Simulation summary

transition-state theory on HSE06-D3(BJ)//r2SCAN+rVV10 gives the reaction Ru(tmm)(CO)3 → Ru(tmm)(CO)2* + CO (Ru(tmm)(CO)3 = tricarbonyl(trimethylenemethane)ruthenium) at a full inhibitor layer of pivalic acid (bound by tBuCOOH + OH* → C5H9O2* + H2O; 2.8 per nm²), less one molecule per cell, on a-SiO2 with a surface OH coverage of 4.1 per nm² (cell footprint 1.45 nm², gas pressure set to 10 Pa) (remark: not checked against measurements; one patch of a glass that a learned potential made; the slab has a lower form; with estimated vibrations) a log10(r_net / s⁻¹) per site at 150 °C, competing reactions neglected of -16.4, a log10(r_net / s⁻¹) per site at 250 °C, competing reactions neglected of -13.6 and a log10(r_net / s⁻¹) per site at 350 °C, competing reactions neglected of -11.6.